Simulation summary

CsKIn$_{2}$F$_{6}$ in R3, biaxial ε$_{∥}$ = +2.4%, (10-10) plane by GLLB-SC → calculated energy band gap 5.0 eV
Mn$_{2}$Co$_{3}$Zn in P-3m1 by PBEsol → net magnetic moment μ 1.2 μB/atom
Ca3RhCu in P21/m, -0.8% biaxial strain in the (100) plane by r2SCAN → lattice parameter a 7.792 Å, cell length b 4.223 Å, c-axis length 8.082 Å, crystal density 3.884 g cm⁻³, average nearest-neighbor distance 2.826 Å, shortest center-to-vertex distance in the Cu coordination polyhedron 2.334 Å
Nd2FeCoO6 in P4/mmm, at 10 GPa by PBEsol → lattice parameter a 3.706 Å, c-axis length 7.321 Å, crystal density 8.244 g cm⁻³, average nearest-neighbor distance 1.985 Å, shortest center-to-vertex distance in the Fe coordination polyhedron 1.840 Å, d$_{max}$ from Fe to its first coordination shell 1.853 Å
C$_{2}$H$_{6}$Zn in P2$_{1}$/c, at 6 gigapascals by GW (G₀W₀@r2SCAN) → calculated energy band gap 5.8 eV
AlLiF$_{6}$ in Fm-3m by WC (remark: doubtful: a missing or small moment may come from starting with too little spin, or none) → density of states within about 0.2 eV of the Fermi energy 1.263 states/eV per atom
Y$_{2}$CoReCSi$_{2}$ in Cm, at the lattice parameters of Y$_{2}$CoMnCSi$_{2}$ by PBEsol → density of states within about 0.2 eV of the Fermi energy 0.442 states/eV per atom
Pb$_{4}$SSe$_{2}$Te in I-42m by HSE12s → calculated energy band gap 0.9 eV
ZrRuMnAl in F-43m by r2SCAN → calculated energy band gap 0.0 eV
Mg$_{3}$Pb$_{3}$Cu$_{4}$In$_{4}$ in C2/m, C2/m atomic arrangement with 75% mixed pairs by PBEsol → density of states within about 0.4 eV of the Fermi energy 0.361 states/eV per atom
Ba4Ti3Se10 in I4/mmm by r2SCAN → crystal density 5.323 g cm⁻³, average nearest-neighbor distance 2.726 Å, lattice parameter a 5.025 Å, c-axis length 36.64 Å, average of the 6 shortest interatomic distances from the Ti site 2.539 Å
ruthenium(VIII) oxide (RuO$_{4}$) in C2/c, at 3 gigapascals by B1WC → calculated minimum direct band gap 3.469 eV
NiB$_{2}$SiO$_{6}$ in R-3 by CHGNet 0.3.0 (machine-learned potential) → elastic stiffness c44 43.65 GPa, Poisson's ratio ν$_{H}$ in the Hill approximation 0.275, longitudinal wave speed c$_{L}$ in a polycrystal 7.870 km/s, polycrystalline shear wave velocity 4.385 km/s, Debye temperature from elastic constants 716.0 K
Zn$_{4}$AlGaO$_{7}$ in P6$_{3}$/mmc, biaxial ε$_{∥}$ = +3%, (0001) plane by CHGNet 0.3.0+D3(BJ) (machine-learned potential) → energy difference ΔE with respect to the unstrained lattice 16.03 meV atom⁻¹, avg. in-plane stress (+ = tension) 7.301 GPa
Cs$_{2}$HgSnS$_{4}$ in C2 by rSCAN → calculated energy band gap 2.2 eV
LaMn$_{2}$SiN in Cmcm by HSE06 → calculated energy band gap 0.1 eV
Mn16PbGe in C2/m by AM05 → cell volume per atom 11 Å3/atom
ZrMn2Pd9 in P4/mmm by WC → density of states within about 0.4 eV of the Fermi energy 0.738 states/eV per atom, spin polarisation near the Fermi level 11.05 %, maximum local spin moment 3.842 Bohr magnetons
BaSrHg$_{2}$Sb$_{2}$ in P-3m1 by r2SCAN → density of states within about 0.2 eV of the Fermi energy 0.314 states/eV per atom
BeZn4Se2Te3 in R3m by SevenNet-0 (machine-learned potential) → frequency of the lowest Γ-point optical mode (negative values denote imaginary frequencies) 24.29 cm⁻¹
Mn2Rh3Sb in P-3m1, +3% biaxial strain in the (0001) plane, other dimensions held by PBEsol → net magnetic moment μ 1.6 μB/atom
Ga$_{5}$P$_{3}$As$_{2}$ in C2 by r2SCAN → lattice parameter a 12.37 Å, cell length b 5.534 Å, c-axis length 8.747 Å, crystal density 4.637 g cm⁻³, average nearest-neighbor distance 2.379 Å, lattice angle β of the conventional cell 135.0 deg
MgLa$_{3}$Fe in Pm-3m by r2SCAN-L → formation enthalpy 0.0 eV/atom
InAlPAs in Pmm2, +3% axial strain in the [001] direction by PET-OMat-S (machine-learned potential) → cell volume per atom 25 Å3/atom
TiSOCl$_{6}$ in P-1 by HSE06+D3(BJ) → calculated energy band gap 3.7 eV
Na$_{4}$UO$_{5}$ in I4/m, +1.5% axial strain in the [001] direction by PBEsol → frequency of the lowest Γ-point optical mode (negative values denote imaginary frequencies) 113.0 cm⁻¹, average high-frequency dielectric constant 3.521, directionally averaged long-wavelength refractive index 1.877, birefringence Δn (n$_{e}$ − n$_{o}$) 0.108
CdSn2As2 in R-3m by PET-MAD-S 1.6 (machine-learned potential) → cell volume per atom 25 Å3/atom
Ni2CuAl in P2/m by r2SCAN → density of states within about 0.2 eV of the Fermi energy 0.672 states/eV per atom
Mg$_{2}$Hf$_{2}$SnO$_{8}$ in C2/m by mBJ → average electron effective mass 0.63 m_0
Ag$_{3}$TeSe$_{4}$ in Cmmm, under uniaxial strain of +1% in the [001] direction, other dimensions fixed by r2SCAN (remark: doubtful) → density of states within about 0.4 eV of the Fermi energy 0.449 states/eV per atom
neptunium tribromide (NpBr$_{3}$) in P6$_{3}$/m, biaxial ε$_{∥}$ = +2.4%, (0001) plane by PBEsol+U+SOC → maximum local spin moment 3.687 Bohr magnetons, largest orbital moment magnitude on any atom 2.685 Bohr magnetons
CH8N4O4S in P-1 by PET-OMat-S+D3(BJ) (machine-learned potential) → cell volume per atom 9 Å3/atom